formula; space group; case; method; remark; result; measured
C6H12N2Te4Sn; C2/c, monoclinic; -; rVV10; -; theoretical smallest direct gap 1.442 eV; -
Be2BO3H; R-3c, rhombohedral; -; DFT-LDA; -; theoretical electronic band gap 5.84 eV; -
MoTlF6; Fm-3m; -; DFT (PBEsol); -; theoretical electronic band gap 0.00 eV; -
TiPtS2Se2; P-3m1, trigonal; under biaxial strain of -2.25% in the (11-20) plane, other dimensions fixed; r²SCAN+rVV10; -; "mean nearest-neighbor separation 2.453 Å; minimum first-shell distance around Pt 2.472 Å; longest Pt–X distance (X = first-shell neighbor) 2.478 Å"; -
TiCu3Al2; P6_3/mmc, hexagonal; -; GAM; -; N(E) within ~0.4 eV of EF 0.520 states/eV per atom; -
V2Ir; I4/mmm; -; DFT-LDA; without LO-TO splitting; ω_max(Γ) 364 cm⁻¹; -
ordered Sc0.2In0.4Ga0.4N; Immm, orthorhombic; -; DFT (PBEsol); -; "transverse sound velocity vt of the polycrystalline aggregate 3.609 km s⁻¹; elastic Debye temperature θD 537.9 K"; -
GeBi2Te4; R-3m; R-3m order with 40% unlike pairs; DFT-LDA; -; theoretical electronic band gap 0.63 eV; GeBi2Te4 (trigonal, R-3m): band gap = 0.19 eV
CsNbI5Cl; P1; on the lattice of RbNbI5Cl; DFT (PBEsol); doubtful; direction-averaged hole mass mh (harmonic mean) 0.580 m0; -
Ta3CuAu2Zn6; Cmmm, orthorhombic; -; r2SCAN meta-GGA; -; volume per atom 15.2 Å³ per atom; -
TlAgMnSnI6; R3, rhombohedral; -; DFT-LDA; -; theoretical electronic band gap 0.84 eV; -
TaCr8; I4/mmm; +1.12% shear strain between [100] and [001]; DFT (PBEsol); -; "N(E) within ~0.2 eV of EF 0.620 states/eV per atom; E_strained − E_unstrained 0.418 meV/atom; shear stress 1.018 GPa"; -